Calculated properties

rutile TiO2 with 1 Sc for Ti and 1 V for Ti in 8 formula units, lowest arrangement found, stress-free, space group P1, the ideal rutile cell's axes a ≤ b by GGA-PBEsol (remark: not checked against measurements) -> lattice constant a 4.629 Å, b-axis lattice constant 4.634 Å, c lattice parameter 2.958 Å, V/Z 31.72 Å^3, maximum absolute deviation of the lattice angles α, β, γ from 90° 0.7 deg
Heusler Cu2GaSc, r2SCAN structure by HSE -> Fermi velocity averaged over the Fermi surface 7.91 ×10⁵ m/s
organosilicate glass (SiCOH) with CH2 as a quarter of its bridges (modelled as Si32C16O48H32), reaction Si-C + NH3 → Si-NH2 + H-C of one molecule with one Si-C bond, at one 1.85 Å bond picked as typical, with the attacked Si bonded to 2 O and 2 C, and the leaving C to 2 H and 2 Si at angles of 110°, 110° and 111° to the bond by transition-state theory on r2SCAN+rVV10 (remark: not checked against measurements; the glass is a bond-switching model; no tunnelling or back reaction) -> log10 of the pre-exponential factor in s⁻¹ at 900 °C, including the zero-point contribution 10.6
amorphous In-Ga-Zn-O (In:Ga:Zn = 1:1:2), Zn atom (bonded to 4 O at 1.95 to 2.01 Å), defect-free, quenched sample 3 by r2SCAN with semicore states (remark: such values missed their lab check; a learned potential made the glass) -> ⁶⁷Zn quadrupolar coupling constant C_Q 14.4 MHz
α-Al2O3 (R-3c), defect pair of a H interstitial and a vacancy on the Al sublattice, charge 0, spin 1, about C1 symmetry, nucleus: O with 3 Al at 1.87 to 1.99 Å, with the most spin by PBEsol on HSE06 geometries (remark: the ground state is unsure) -> ¹⁷O Fermi contact term -13.3 MHz, oxygen-17 anisotropic hyperfine constant b, defined by A∥ = a + 2b -45.4 MHz, C_Q(¹⁷O) -8.40 MHz, integrated spin magnetization in the atom's Voronoi volume 0.591 electrons
bare W(110) surface, reaction Hf(NMe2)4 → Hf(NMe2)3* + NMe2* (Hf(NMe2)4 = tetrakis(dimethylamido)hafnium) at a full inhibitor layer of HCOOH (bound by HCOOH → CHO2* + ½ H2; 7.4 per nm²), 1.48 nm² cell, gas at 10 Pa by transition-state theory on optB88-vdW//r2SCAN+rVV10 (remark: not checked against measurements; from a constrained structure, not a true saddle; the inhibitors move aside, over an unknown barrier; with estimated vibrations) -> lg(k/s⁻¹) for the reaction starting from the adsorbed state, 250 °C -24.4
dissociative attachment process e + CF3OCHF2 → H⁻ + CF3OCF2 in the gas phase, parent molecule: difluoromethyl trifluoromethyl ether by B2GP-PLYP-D3(BJ)//ωB97X-D3(BJ) (remark: not checked against measurements) -> thermochemical onset at 0 K 3.84 eV
bare Ru(0001) surface, reaction Hf(NMe2)4 → C8H23HfN4* + H* (by C-H scission; Hf(NMe2)4 = tetrakis(dimethylamido)hafnium) at a full inhibitor layer of ethanethiol (bound by EtSH → C2H5S* + ½ H2; 6.3 per nm²), less one molecule per cell,, 1.57 nm² cell by optB88-vdW//r2SCAN+rVV10 (remark: not checked against measurements) -> ΔE_TS (vs. separated reactants) 1.05 eV, reaction barrier from the adsorbed state 1.88 eV, shift of the transition-state energy by the inhibitor, inhibited less uninhibited surface, each at its best site 3.78 eV
bixbyite In2O3 (Ia-3), vacancy on the In sublattice, charge -2, spin 1/2, on the In site with 6 O at a mean 2.19 Å, about C1 symmetry, nucleus: In with 6 O at 2.11 to 2.24 Å, 2.23 Å from the atom with the most spin by HSE (remark: this charge is never the stable one) -> indium-115 quadrupole coupling constant eQV_zz/h 162 MHz, electric field gradient asymmetry parameter 0.50, integrated spin magnetization in the atom's Voronoi volume -0.006 electrons, s-orbital spin population in the atom's PAW sphere -0.006 electrons, PAW-sphere p spin population of the atom -0.005 electrons, d contribution to the site's PAW-sphere spin magnetisation 0.002 electrons
GaAs(110), with one OH on each top Ga and one H on each top As, etch step *Ga + *AsH2 + HCl(g) → *Ga-Cl + AsH3(g) (HCl turning AsH2 into AsH3; once the site has reacted with 1 HCl), 1.35 nm² cell by r2SCAN+rVV10 (remark: not checked against measurements; a barrierless path may exist; a higher saddle may lie on the way; a lower path may exist; a surface atom is also pulled from its site; other bonds change too; the saddle covers only a later part of the step; the surface is metastable, as it has a lower form) -> energy barrier from the adsorbed state 0.70 eV
methylated amorphous SiO2 with 2.8 Si-CH3/nm² and 1.4 OH/nm² (model of SiOCH), SnCl4 adsorbed, 1.45 nm² cell by HSE06-D3(BJ)//r2SCAN+rVV10 (remark: not checked against measurements; one patch of a glass that a learned potential made; the slab may have a lower form) -> molecular adsorption energy (negative if bound) -0.67 eV
isolated system of one neutral nitrogen atom and one neutral germanium atom, lowest electronic state found, head-on collision, by centre-of-mass energy by scalar-relativistic MP2 (remark: not checked against measurements) -> distance of closest approach at 1 eV 1.321 Å, distance of closest approach at 3 eV 1.272 Å, distance of closest approach at 10 eV 1.163 Å, distance of closest approach at 30 eV 1.005 Å, distance of closest approach at 100 eV 0.779 Å, distance of closest approach at 300 eV 0.568 Å
a-In-Ga-O (cation ratio In:Ga = 1:2), O atom (bonded to 2 In and 1 Ga at 1.81 to 2.18 Å), defect-free, quenched sample 2 by HSE06 on r2SCAN geometries (remark: such values missed their lab check; a learned potential made the glass) -> ¹⁷O quadrupolar coupling constant C_Q 5.28 MHz
pristine Rh(111), surface Rh atom (bonded to 9 Rh, and to Cl of the adsorbate; level with the adsorbate-free surface's top heavy atom; one of 3 alike) beside the adsorbed product of the step AlCl3 → AlCl2* + Cl*, coverage 1.01 per nm² by r2SCAN+rVV10 (remark: the product may have lower forms) -> lower end of the Rh–Rh bond-length range 2.62 Å, longest Rh–Rh bond 2.75 Å, Rh–Cl bond length to the adsorbate 2.43 Å
ligand-transfer intermediate in the gas-phase reaction Ni(CH2CHCH2)2 + Al(CH3)3 → Ni(CH2CHCH2)(CH3) + Al(CH2CHCH2)(CH3)2, singlet, with both the old and the new bonds by PW6B95-D3(BJ)//ωB97X-D3(BJ) (remark: not checked against measurements) -> 298 K enthalpy referenced to the isolated reactants -32.1 kJ mol⁻¹
gaseous Ru(CO)4(NCMe), name: (acetonitrile)tetracarbonylruthenium by ωB97M-V//ωB97X-D3(BJ) -> ΔE_relax (cation, neutral geometry → cation geometry) -1.08 eV